Computed values

[r²SCAN+rVV10] PbBiO2Cl (P4/mmm): net moment = 0.00 μB/atom
[PBE] CeMg2Si2 (cerium magnesium silicide) (P4/mmm): density = 3.91 g/cm³, energy above competing phases = -9 meV/atom, cohesive energy = 3.73 eV/atom, states at Fermi level = 0.92 per eV per atom
[PBE] CaSn2F6 (calcium tin fluoride) (Pnnm): net moment = 0.00 μB/atom
[PBE force theorem, Monte Carlo] full-Heusler Co2TiSn, transition: Curie: Curie temperature by the force theorem = 401 K; vs measured: Curie temperature = 364 K